Within r2SCAN, against HSE06's band edges, an interstitial Ni atom in CdZn3S4 (P-43m) is found to have an E_C − E_D of 1.20 eV and an ionization energy of the deepest defect level, measured from the nearer band edge of 1.20 eV. Within r2SCANh, Hg8Zn7VO16 (C2/m) is found to have a magnetic moment of 0.06 μB/atom. Ag24VSb7S32 (Cm) was studied in r2SCANh, where its computed VBM–CBM gap equals 1.41 eV. LiTbSe2 (R-3m) was studied in HSE06 (remark: 4f levels left out), where its computed minimum vertical gap between the valence and conduction bands equals 3.52 eV and its computed fundamental gap including spin–orbit effects equals 2.19 eV. Within RPBE, the (0001) surface of D019 Fe3Ga (P63/mmc) (slab: large) is found to have a RPBE-calculated carbon adsorption energy ΔE_C* of 2.09 eV, a RPBE-calculated oxygen adsorption energy ΔE_O* of -0.28 eV and a ΔE_C* − ΔE_O* (RPBE) of 2.364 eV. Cd3Zn2TeS4 (Imm2) was studied in r²SCAN, where its r2SCAN high-frequency relative permittivity equals 6.13. The (110) surface of Nb6AlSb (Pm-3) was studied in r²SCAN, where its surface formation energy equals 2.11 J m-2. Within B3LYP, Ba7TiW8O32 (P1) is found to have a computed VBM–CBM gap of 2.83 eV. PdCu3Au4 (P4/mmm) was studied in r²SCAN, where its crystal density equals 15.08 g/cm3, its signed distance to the hull of all other phases (positive above) equals 10 meV atom⁻¹, its E_coh equals 3.76 eV per atom and its density of states at the Fermi level equals 0.30 per eV per atom. The (0001) surface of Tb2Au2Zn15 (R-3m) was studied in r²SCAN, where its surface formation energy equals 1.11 J m-2. Within r²SCAN, LaPt2Al3 (C2/m) is found to have a crystal density of 8.92 g/cm3, a signed distance to the hull of all other phases (positive above) of 20 meV atom⁻¹, an E_coh of 5.45 eV per atom and a density of states at the Fermi level of 0.45 per eV per atom. Li12Pa3WSe16 (P1) was studied in r²SCAN (remark: the magnetic order is undecided), where its largest atom-resolved magnetic moment equals 0.54 μB, its magnetic polarization J equals 0.02 T and its energetic preference for ferromagnetism over the lowest-lying alternative ordering equals 0.0 meV per magnetic atom.